Simulation summary

| Compound | Symmetry | Case | Method | Remark | (3+/2+) level relative to the valence band maximum [eV] | (3+/2+) level's depth below the conduction band minimum [eV] |
|---|---|---|---|---|---|---|
| 4H-silicon carbide | P63mc, no. 186 | N-O pair (N_C–O_C), hh configuration (hexagonal C site + hexagonal C site), total magnetic moment 0 μB for q = +3 and 1 μB for q = +2 | DD-r²SCAN | the pair isn't bound at some charges | 1.73 | 1.77 |